Simulation summary

wurtzite AlN [P63mc], S on N's site next to Ti on Al's site, charge 0, spin 1, about C3v symmetry, nucleus: Ti with 4 N at 2.04 to 2.42 Å and 1 S at 2.35 Å, part of the defect and with the most spin / DD-PBE0 on HSE06 geometries (remark: transition-metal guests' couplings missed their lab check; the orbital term is left out, and may be large) / A_dip(⁴⁷Ti) (A∥ = A_iso + 2A_dip) -6.13 MHz
cubic Y₂O₃, Hf–H complex (Hf_Y–Hᵢ), charge -1, spin 1/2, on the Y site with 6 O at a mean 2.28 Å, about C1 symmetry, nucleus: Y with 6 O at 2.23 to 2.45 Å, with the most spin / HSE06 / net unpaired spin inside the atomic Voronoi polyhedron 0.168 electrons / s-projected spin magnetization within the atom's PAW sphere 0.008 electrons / p-projected spin magnetization within the atom's PAW sphere 0.028 electrons / d-orbital spin population in the atom's PAW sphere 0.072 electrons / atomic f spin population ρf (PAW sphere) 0.005 electrons
wurtzite GaN [P6₃mc], B–Ga complex (B_Ga–Gaᵢ), charge 0, spin 1/2, about Cs symmetry, nucleus: B with 1 N at 1.32 Å and 2 Ga at 2.00 to 2.02 Å, part of the defect, 1.32 Å from the atom with the most spin / r2SCAN on HSE06 geometries / e²qQ/h for ¹¹B 4.62 MHz / net unpaired spin inside the atomic Voronoi polyhedron 0.198 electrons
the gas-phase protolysis MoCp2Cl2 + HI → MoCp2ClI + HCl / transition-state theory with Eckart tunneling on PBE0-D3(BJ)//ωB97X-D3(BJ) (remark: the same calculation in ωB97M-V missed its lab check on rates; spin-contaminated) / log10(k∞/cm³ molecule⁻¹ s⁻¹) at 100 °C -21.6 / log10(k∞/cm³ molecule⁻¹ s⁻¹) at 200 °C -20.0 / log10(k∞/cm³ molecule⁻¹ s⁻¹) at 300 °C -18.9 / log10(k∞/cm³ molecule⁻¹ s⁻¹) at 400 °C -18.1